With r2SCAN+rVV10, we obtain for orthorhombic CsAsH2 [Amm2] a calculated VBM–CBM gap of 1.64 eV.
With optB86b-vdW, we obtain for trigonal LiCu2 [P-3m1] a volume per atom of 12.1 Å³ per atom.
With PBEsol+U+V (U and V by linear response), we obtain for monoclinic NiCr2Se2S2 [C2/m] (element: Ni) a largest magnetic moment on any atom calculated with PBEsol+U+V of 3.20 Bohr magnetons.
Calculations on Li2RhP2 [P4/mbm] with DFT (r2SCAN) yield a ρ_calc of 4.19 g/cm³, an energy relative to competing phases of -60 meV/atom, an E_coh per atom of 3.94 eV/atom and a total DOS at the Fermi energy of 0.18 per eV per atom.
With hybrid DFT (HSE06), we obtain for monoclinic NaIn(CO3)2 [C2/c] an E_form of -1.63 eV/atom.
With DFT (r2SCAN), we obtain for tetragonal LaAcO2Te [I4mm] an ε_elec from r2SCAN of 5.88.
With r2SCAN+rVV10, we obtain for cubic Cs2NaVCl6 [Fm-3m] (remark: the magnetic order is undecided) a maximum local magnetic moment of 1.73 Bohr magnetons, a Js of 0.09 T and a min(E_non-FM) − EFM of 1 meV per magnetic atom.
Calculations on rhombohedral YInS2 [R-3m] with optB86b-vdW yield a net spin moment of 0.00 Bohr magnetons per atom.